We ran r2SCAN ΔSCF on an In atom (with a share of the trapped electrons; neighbours O at 2.15, 2.16, 2.23 and 2.32 Å; nearest metal Ga at 2.97 Å; 1.83 Å from the defect) at an O vacancy (charge 0; the missing O was bonded to 1 In and 2 Ga; nearest metals Ga at 1.8 Å, In at 1.8 Å, Ga at 2.6 Å, Ga at 3.3 Å and Ga at 3.3 Å) in amorphous 1:4:1 indium-gallium-zinc oxide (remark: not checked against measurements; a learned potential made the glass) and found that its core-level In 3d binding-energy shift (relative to its element's mean in the defect-free film) is -0.54 eV.
When an In atom (neighbours O at 2.11, 2.13, 2.17, 2.17, 2.21 and 2.24 Å; nearest metal Ga at 2.92 Å) in amorphous In-Ga-Zn oxide (In:Ga:Zn = 2:1:3) (defect-free, quenched sample 3) is calculated with HSE06 ΔSCF on r2SCAN geometries (remark: not checked against measurements; a learned potential made the glass), the core-level In 3d binding-energy shift (relative to its element's mean in the defect-free film) is -0.09 eV.
When an In atom (neighbours O at 2.06, 2.19, 2.21 and 2.39 Å; H at 1.77 Å; nearest metal Zn at 3.18 Å; 1.72 Å from the defect) at an O vacancy holding one H (charge +1; as H on metal; the missing O was bonded to 1 In, 1 Ga and 1 Zn; nearest metals In at 1.7 Å, Zn at 2.1 Å, Ga at 2.4 Å, In at 3.2 Å and In at 3.4 Å) in amorphous 2:3:1 indium-gallium-zinc oxide is calculated with LAK ΔSCF on r2SCAN geometries (remark: not checked against measurements; a learned potential made the glass; includes a lasting rearrangement of the glass; without the cell's charged background, about 0.2 eV higher per unit of positive charge), the core-level In 3d binding-energy shift (relative to its element's mean in the defect-free film) is 0.38 eV.
We ran r2SCAN ΔSCF on the nearest metal to an H on metal at an O vacancy holding two H (charge +2) in amorphous 4:1:1 indium-gallium-zinc oxide (remark: not checked against measurements; a learned potential made the glass; without the cell's charged background, about 0.2 eV higher per unit of positive charge; some sites aren't minima in HSE06; some sites include a lasting rearrangement of the glass) and found that its core-level In 3d binding-energy shift (relative to its element's mean in the defect-free film, mean over 6 sites where that is In) is 0.21 eV, its core-level In 3d binding-energy shift (relative to its element's mean in the defect-free film, lowest of 6 sites where that is In) is -0.02 eV, its core-level In 3d binding-energy shift (relative to its element's mean in the defect-free film, highest of 6 sites where that is In) is 0.45 eV, its core-level In 3d binding-energy shift (relative to its element's mean in the defect-free film, mean over the 3 sites where it's bonded to 4 O and 1 H) is 0.30 eV and its core-level In 3d binding-energy shift (relative to its element's mean in the defect-free film, mean over the 3 sites where it's bonded to 5 O and 1 H) is 0.13 eV.
We ran HSE06 ΔSCF on r2SCAN geometries on an In atom (with a share of the trapped electrons; neighbours O at 2.07, 2.12, 2.14 and 2.16 Å; nearest metal In at 3.02 Å; 1.91 Å from the defect) at an O vacancy (charge 0; the missing O was bonded to 2 In and 2 Zn; nearest metals In at 1.8 Å, In at 1.9 Å, Zn at 2.0 Å, Zn at 2.6 Å and Ga at 3.7 Å) in amorphous In-Ga-Zn oxide (In:Ga:Zn = 5:1:6) (remark: not checked against measurements; a learned potential made the glass) and found that its core-level In 3d binding-energy shift (relative to its element's mean in the defect-free film) is 0.11 eV.
We ran LAK ΔSCF on r2SCAN geometries on the nearest metal to an H on metal at an O vacancy holding one H (charge +1) in amorphous oxide of In and Ga in the atomic ratio 3:1 (remark: not checked against measurements; a learned potential made the glass; without the cell's charged background, about 0.2 eV higher per unit of positive charge; some sites include a lasting rearrangement of the glass) and found that its core-level In 3d binding-energy shift (relative to its element's mean in the defect-free film, mean over 14 sites where that is In) is 0.15 eV, its core-level In 3d binding-energy shift (relative to its element's mean in the defect-free film, lowest of 14 sites where that is In) is -0.16 eV, its core-level In 3d binding-energy shift (relative to its element's mean in the defect-free film, highest of 14 sites where that is In) is 0.42 eV, its core-level In 3d binding-energy shift (relative to its element's mean in the defect-free film, mean over the 3 sites where it's bonded to 4 O and 1 H) is 0.24 eV and its core-level In 3d binding-energy shift (relative to its element's mean in the defect-free film, mean over the 10 sites where it's bonded to 5 O and 1 H) is 0.10 eV.
We ran r2SCAN ΔSCF on the nearest metal to an H on metal at an O vacancy holding two H (charge +2) in amorphous oxide of In and Zn in the atomic ratio 1:1 (remark: not checked against measurements; a learned potential made the glass; without the cell's charged background, about 0.2 eV higher per unit of positive charge; some sites include a lasting rearrangement of the glass) and found that its core-level In 3d binding-energy shift (relative to its element's mean in the defect-free film, mean over 4 sites where that is In) is 0.23 eV, its core-level In 3d binding-energy shift (relative to its element's mean in the defect-free film, lowest of 4 sites where that is In) is 0.00 eV and its core-level In 3d binding-energy shift (relative to its element's mean in the defect-free film, highest of 4 sites where that is In) is 0.48 eV.
When an In atom (neighbours O at 1.98, 2.09, 2.12, 2.20 and 2.29 Å; nearest metal Ga at 2.93 Å; 2.26 Å from the defect) at an O vacancy (charge +2; the missing O was bonded to 1 In, 2 Ga and 1 Zn; nearest metals In at 2.3 Å, Zn at 2.4 Å, Ga at 2.6 Å, Ga at 2.7 Å and Ga at 3.1 Å) in amorphous 3:2:1 indium-gallium-zinc oxide is calculated with LAK ΔSCF on r2SCAN geometries (remark: not checked against measurements; a learned potential made the glass; without the cell's charged background, about 0.2 eV higher per unit of positive charge), the core-level In 3d binding-energy shift (relative to its element's mean in the defect-free film) is 0.24 eV.
When an In atom (with a share of the trapped electrons; neighbours O at 2.22, 2.22, 2.25, 2.50 and 2.58 Å; nearest metal In at 2.86 Å; 1.9 Å from the defect) at an O vacancy (charge 0; the missing O was bonded to 2 In and 2 Zn; nearest metals In at 1.9 Å, In at 1.9 Å, Zn at 2.2 Å, Zn at 2.3 Å and Ga at 3.4 Å) in amorphous InGaZnO4 (cooled at 3 K/ps) is calculated with LAK ΔSCF on r2SCAN geometries (remark: not checked against measurements; a learned potential made the glass), the core-level In 3d binding-energy shift (relative to its element's mean in the defect-free film) is 0.32 eV.
We ran r2SCAN ΔSCF on an In atom (neighbours O at 2.06, 2.10, 2.16 and 2.20 Å; H at 1.92 Å; nearest metal Zn at 2.93 Å; 1.92 Å from the defect) at an O vacancy holding one H (charge +1; as H on metal; the missing O was bonded to 3 In and 1 Zn; nearest metals In at 2.1 Å, Zn at 2.4 Å, In at 2.6 Å, In at 2.7 Å and In at 3.0 Å) in amorphous In-Zn oxide (In:Zn = 2:1) (remark: not checked against measurements; a learned potential made the glass; includes a lasting rearrangement of the glass; without the cell's charged background, about 0.2 eV higher per unit of positive charge) and found that its core-level In 3d binding-energy shift (relative to its element's mean in the defect-free film) is 0.14 eV.
When the nearest metal to an H on metal at interstitial H (charge -1) in amorphous oxide of In and Zn in the atomic ratio 1:2 is calculated with r2SCAN ΔSCF (remark: not checked against measurements; a learned potential made the glass; without the cell's charged background, about 0.2 eV higher per unit of positive charge; most sites probably have a lower form), the core-level In 3d binding-energy shift (relative to its element's mean in the defect-free film, mean over 4 sites where that is In) is -0.17 eV, the core-level In 3d binding-energy shift (relative to its element's mean in the defect-free film, lowest of 4 sites where that is In) is -0.33 eV and the core-level In 3d binding-energy shift (relative to its element's mean in the defect-free film, highest of 4 sites where that is In) is 0.10 eV.